## rhombohedral Hf3TiC3N (space group R3m), (0001) plane strained biaxially by +0.5%
PBEsol results
(0001) out-of-plane strain: -0.263 %

## tetragonal GaAlCu2S4 (space group I-4), (001) plane strained biaxially by -3%
PBE0 results
calculated minimum vertical band gap: 3.211 eV